First-principles data

At the scalar-relativistic PBE0 level, a free pair of neutral neon and chlorine atoms (lowest-energy electronic solution found, classical scattering integral over the repulsive part of the pair potential, energy as ECM) (remark: not checked against measurements) shows a transport cross section at 100 eV of 2.31 Å², a transport cross section at 300 eV of 1.31 Å², a transport cross section at 1000 eV of 0.601 Å² and a transport cross section at 3000 eV of 0.238 Å².
At the scalar-relativistic MP2 level, a free pair of neutral hydrogen and hafnium atoms (lowest-energy electronic solution found, classical scattering integral over the repulsive part of the pair potential, energy as ECM) (remark: not checked against measurements) shows a transport cross section at 100 eV of 1.16 Å², a transport cross section at 300 eV of 0.567 Å², a transport cross section at 1000 eV of 0.221 Å² and a transport cross section at 3000 eV of 0.0820 Å².
At the scalar-relativistic MP2 level, an isolated pair of neutral Li and Tc atoms (lowest electronic state found, classical scattering by the repulsive part of the potential, by centre-of-mass energy) (remark: not checked against measurements) shows a transport cross section at 100 eV of 1.92 Å², a transport cross section at 300 eV of 1.01 Å², a transport cross section at 1000 eV of 0.443 Å² and a transport cross section at 3000 eV of 0.170 Å².
According to scalar-relativistic ωB97M-V, a system of two uncharged Tl atoms in free space (lowest-energy electronic solution found, classical scattering integral over the repulsive part of the pair potential, energy as ECM) (remark: not checked against measurements) has a transport cross section at 100 eV of 6.33 Å², a transport cross section at 300 eV of 4.23 Å², a transport cross section at 1000 eV of 2.48 Å² and a transport cross section at 3000 eV of 1.43 Å².